First-principles data

compound & symmetry & case & method & result \\
\hline
tetragonal Sn9La2Mg & P4/mmm & - & HSE12s & density of states within about 0.4 eV of the Fermi level 0.429 states/eV per atom \\
Rb4KI5 & Immm & neutral H interstitial, 30-atom cell & WC & net spin moment of the cell 1 μB; largest spin moment on one atom 0.661 μB \\